Computed values

At the HSE06 level, K3Sm3ThSe8 [R-3m] (remark: 4f levels left out) shows a calculated minimum vertical gap between the valence and conduction bands of 2.74 eV, a calculated energy gap including spin-orbit interaction of 2.59 eV and a calculated minimum direct band gap with spin-orbit coupling of 2.59 eV. At the r2SCAN level, hexagonal Zr3Co2RuGa3 [P-62m, hexagonal] shows a mean ε2 over 800–2500 nm (interband only, no Drude term) of 27. According to r²SCAN+U, monoclinic Cs4Np3Si4O17 [C2/m, monoclinic] has a net spin moment of 0.11 μ_B/atom. According to r2SCAN, orthorhombic BaCuGe [Pnma, orthorhombic] has a ħω_p of 2.31 eV, an rms Fermi velocity ⟨v_F²⟩^(1/2) of 3.24 ×10⁵ m/s, a ρ_0 × λ of 33.6 ×10⁻¹⁶ Ω m², a lowest Drude plasma frequency of 0.93 eV, a max. plasma freq. of 3.75 eV and a product of bulk resistivity and mean free path (ρ_0λ) along the optimal axis of 13.3 ×10⁻¹⁶ Ω m². At the r2SCAN level, orthorhombic TaCrP [Pnma, orthorhombic] shows a DOS at E_F of 0.38 per eV per atom. According to r2SCAN, cubic HfFe4P12 [Im-3, cubic] has a reflectance dip wavelength of 550 nm and a reflectivity at the bottom of the spectral dip of 45 %. At the r2SCAN level, tetragonal Pu5Ga3 [I4/mcm, tetragonal] shows a number of 4p electrons per gallium atom in filled states of 1.8 and an occupied Ga 4p band center relative to the Fermi level of -1.58 eV. At the r²SCAN shifted to the HSE06 gap level, triclinic Sn(AsO4)(OH) [P-1, triclinic] shows a photon energy at which the direct absorption coefficient reaches 1 μm⁻¹ of 5.23 eV, a calculated offset of the absorption onset above the band gap of 0.71 eV, a photon energy at which the direct absorption coefficient reaches 10 μm⁻¹ of 5.80 eV, an α_dir(589 nm) of 0.00 per μm and a η_max of an ideal 0.5 μm thick solar cell (direct transitions only) of 0.0 %. At the r2SCAN level, monoclinic Gd3OSF5 [Pm, monoclinic] shows a Gd–O nearest-neighbor distance of 2.26 Å, a Gd–F nearest-neighbor distance of 2.30 Å and a Gd–S nearest-neighbor distance of 2.89 Å. At the r2SCAN level, BaAsTeO6 [P312] shows a reflectance at 450 nm of 13 %, a reflectance at 550 nm of 13 %, a reflectance at 633 nm of 11 % and a reflectance at 650 nm of 11 %. At the r2SCAN level, NdSm2Tb5 [Pbam] shows a Sm–Tb nearest-neighbor distance of 3.58 Å, a d_NN(Tb–Tb) of 3.58 Å and a Nd–Tb nearest-neighbor distance of 3.60 Å. At the r²SCAN shifted to the HSE06 gap level, Ra3Gd2MoO9 [P-3m1] shows a n_∞ of 2.12, an electronic part of the relative permittivity (ε_el) of 4.50, a real part of the complex refractive index at 589 nm of 2.19, a long-wavelength birefringence of 0.002, a Δn at 589 nm of 0.004 and an Abbe value of 20. According to r2SCAN, tetragonal Sr2PdAu3Al4 [P-4m2, tetragonal] has a ħω_p of 4.72 eV, an rms Fermi velocity ⟨v_F²⟩^(1/2) of 6.34 ×10⁵ m/s, a ρ_0 × λ of 14.6 ×10⁻¹⁶ Ω m², a lowest Drude plasma frequency of 3.57 eV, a max. plasma freq. of 5.20 eV and a product of bulk resistivity and mean free path (ρ_0λ) along the optimal axis of 11.9 ×10⁻¹⁶ Ω m². According to r2SCAN, hexagonal Sc2WFe3 [P6_3/mmc, hexagonal] has a V/N of 15.3 Å^3/atom. At the r2SCAN level, rhombohedral Cs2KIn3F12 [R-3m, rhombohedral] shows a mean Bader atomic volume of cesium of 40.2 Å3, a mean Bader atomic volume of potassium of 20.1 Å3, a mean Bader atomic volume of indium of 11.2 Å3 and a mean Bader atomic volume of fluorine of 17.5 Å3. According to r2SCAN, tetragonal ScHf2Pt9 [P4/mmm, tetragonal] has an ε″ (interband, 0.5 eV) of 15, an ε″ (interband, 0.75 eV) of 16, an ε″ (interband, 1 eV) of 13, an ε″ (interband, 1.25 eV) of 14, an ε″ (interband, 1.5 eV) of 19 and an ε″ (interband, 2 eV) of 38. At the r2SCAN level, monoclinic LaCoAl11 [C2/m, monoclinic] shows an ε″ (interband, 0.5 eV) of 144, an ε″ (interband, 0.75 eV) of 93, an ε″ (interband, 1 eV) of 76, an ε″ (interband, 1.25 eV) of 59, an ε″ (interband, 1.5 eV) of 45 and an ε″ (interband, 2 eV) of 30. According to r2SCAN, tetragonal CaCoN [P4_2/mmc, tetragonal] has a conduction-band density-of-states effective mass of 2.2 m0, an effective conduction band density of states (300 K) of 8.1e+19 per cm³, an energy of the next same-spin conduction band above the lowest conduction band of 0.10 eV, a hole effective mass m_p* of 0.12 m0, a hole density-of-states effective mass of 0.12 m0 and an effective density of states for holes at T = 300 K of 9.9e+17 per cm³. According to r²SCAN+rVV10, 1,4-dichlorobenzene (C6H4Cl2) [P2_1/c, monoclinic] has a number of 2p electrons per carbon atom in filled states of 3.0, a number of 1s electrons per hydrogen atom in filled states of 0.7, a VBM-referenced center of mass of the occupied H 1s partial DOS of -5.61 eV, a number of 3p electrons per chlorine atom in filled states of 5.1 and a VBM-referenced center of mass of the occupied Cl 3p partial DOS of -2.94 eV. According to r²SCAN+rVV10, monoclinic Cs5RbCl6 [C2/m, monoclinic] has an electron effective mass along [010] of 0.43 m0 and an effective electron mass m*_e (⊥ to that direction) of 0.42 m0. According to r2SCAN, cubic NiPdCuZn [F-43m, cubic] has a number of 3d electrons per zinc atom in filled states of 10 and an occupied Zn 3d band center relative to the Fermi level of -7.24 eV. At the r²SCAN+U+rVV10 level, monoclinic Mn2F7 [C2/c, monoclinic] shows an average Mn Bader charge of 2.14 e and an average F Bader charge of -0.61 e. According to r²SCAN shifted to the HSE06 gap, orthorhombic CsAgCdF6 [Imma, orthorhombic] has a calculated offset of the absorption onset above the band gap of 0.34 eV, a photon energy at which the direct absorption coefficient reaches 10 μm⁻¹ of 4.63 eV, an α_dir(589 nm) of 0.00 per μm and a η_max of an ideal 0.5 μm thick solar cell (direct transitions only) of 4.5 %. According to r2SCAN, orthorhombic Ag7Zn2InSb2 [Cmmm, orthorhombic] has an unscreened free-carrier plasma energy ħω_p of 5.10 eV, a minimum unscreened plasma energy over polarizations of 4.42 eV, a position of the lowest plasmon resonance of 10.46 eV, a plasmonic quality factor −ε_1/ε_2 at 633 nm of 0.45, an opaque-surface solar absorptance α_sol of 29 % and a T_lum (film thickness 10 nm) of 20 %.